DFT results

formula & case & functional & remark & IR intensity per cell with the field normal to the surface [km/mol] \\
\hline
SiO$_{2}$(101) (α-cristobalite, 4.9 single silanols/nm²) & band of the O-H stretch of weakly hydrogen-bonded OH bonded to Si (the lower in wavenumber of 2 such; one mode per cell) at the reacting site before the step Mg-O-H* + Hf(NMe2)4 → Mg-O-Hf(NMe2)3* + HNMe2 (earlier: MgCp2 binds at O-H and loses Cp as CpH, then H2O replaces the grafted group's Cp with OH, releasing CpH), 1.6 nm² supercell & rev-vdW-DF2 & not checked against measurements; other bonds also changed, which the equation doesn't show & 0.1 \\